With DFT-PBEsol, we obtain for RhCu2 in P-62m an incompressibility of 194 GPa.
Calculations on Y4HfZrZn6 in C2/m with DFT-PBEsol yield an incompressibility of 80 GPa.
With DFT-PBEsol, we obtain for InGaB2N4 in R3m an incompressibility of 214 GPa.
With PET-MAD-S 1.6 (machine-learned potential), we obtain for TaHfInC in P-6m2 an incompressibility of 125 GPa.
Calculations on Ta5Ru in Cmmm with DFT-PBEsol yield an incompressibility of 230 GPa.
Calculations on Cu2SnSeTe2 in Cmc21 with DFT-PBEsol yield an incompressibility of 57 GPa.
Calculations on In2GaAsBi2 in I-4m2 with DFT (LDA) yield an incompressibility of 47 GPa.
Calculations on Ti4Pt4SiGe3 in P-43m with DFT-PBEsol yield an incompressibility of 171 GPa.
With PET-OMAD-S (machine-learned potential), we obtain for K3Cu3P2 in R-3m an incompressibility of 28 GPa.
Calculations on Hf2PtS2Se4 in P3m1 with rVV10 yield an incompressibility of 40 GPa.
Calculations on ZrAuAl2 in P4/mmm with DFT-HSE06 yield an incompressibility of 125 GPa.
With SevenNet-l3i5 (machine-learned potential), we obtain for Ba3HfSn2O9 in P-3m1 an incompressibility of 147 GPa.
Calculations on CaLaPdAu in F-43m with DFT-HSE06 yield an incompressibility of 63 GPa.
With PET-OMAD-S (machine-learned potential), we obtain for CsRbK2Cd4As4 in C2/m an incompressibility of 28 GPa.
Calculations on YCu3Ge in P4mm with DFT-PBEsol yield an incompressibility of 115 GPa.
Calculations on Cs2PbS2O8 in R-3m with DFT-PBEsol yield an incompressibility of 30 GPa.